Simulation summary

Compound  Symmetry  System  Theory  Result
monoclinic C₁₂H₁₀Br₂FeN₂O₆  P2₁/c  -  r²SCAN+rVV10  elastic constant (C46) 7.5 GPa
tetragonal Ti₃Mn₂Co  P4/mmm  -  r2SCAN  formation energy -0.2 eV per atom
tetragonal OsOCl₄  I4/m  -  HSE06  calculated band gap 0.0 eV
CsCeHgBr6  P312  -  r²SCAN+rVV10 shifted to the HSE06 gap  refractive index at 589 nm (across c) 1.75; refractive index at 589 nm (along c) 1.73
tetragonal Ba₂TaVO₆  I4/mmm  -  r²SCAN+U  electron mass (in the ab plane) 0.48 m_e
ZrSb  P63/mmc  -  r²SCAN+rVV10  electrons per atom (filled shells, Zr 4d) 3.1; band centre from the Fermi level (filled shells, Zr 4d) -2.52 eV; electrons per atom (filled shells, Sb 5s) 1.5; band centre from the Fermi level (filled shells, Sb 5s) -9.98 eV; electrons per atom (filled shells, Sb 5p) 3.7; band centre from the Fermi level (filled shells, Sb 5p) -3.27 eV
MgCu5  R32  -  r2SCAN  width of hyperbolic range 0.00 eV; mean interband ε2 from 800 to 2500 nm 23
K5AgP2  P63/mmc  -  r²SCAN+rVV10  hole mass (in the ab plane) 2.6 m_e; hole mass (along c) 12 m_e
tetragonal YHfCu  I4/mmm  -  r2SCAN  interband ε2 (3 eV) 10; interband ε2 (5 eV) 5.9
La21Cr8C12Sb7  Fm-3m  121Sb Mössbauer spectrum  r2SCAN  mean isomer shift against InSb 1.37 mm/s
ZrTiTe3  P21/m  -  r²SCAN+rVV10  shear modulus 31.8 GPa; Young's modulus 78.6 GPa; Poisson ratio 0.23; density 6.48 g/cm³; hydrostatic bulk modulus 49.2 GPa; universal anisotropy index 0.49
SrV2O2F8  C2/m  -  r²SCAN+rVV10  hole density of states mass 11 m_e; effective density of valence states at 300 K 9.6e+20 per cm³; distance to the next valence band 0.00 eV
monoclinic ZnMnPa₂O₈  C2  -  HSE06  calculated least direct gap 3.19 eV; calculated band gap with spin-orbit coupling 3.09 eV
Zn9Ga2Al  P4/mmm  -  r2SCAN  absorption of a small sphere in water (400 to 700 nm) 5.9 μm²/μm³; absorption of a small sphere in water (700 to 1350 nm) 0.38 μm²/μm³
orthorhombic BaPd₅Si₂  Immm  -  r2SCAN  reflectance (450 nm) 50 %; reflectance (550 nm) 52 %; reflectance (633 nm) 53 %; reflectance (650 nm) 54 %
monoclinic TlInF₄  C2/c  -  r²SCAN shifted to the HSE06 gap  onset of direct absorption at 1 per μm 5.22 eV; calculated onset above band gap 1.22 eV; onset of direct absorption at 10 per μm 5.58 eV; direct absorption at 589 nm 0.00 per μm; efficiency of an ideal solar cell 0.5 μm thick by direct absorption 0.0 %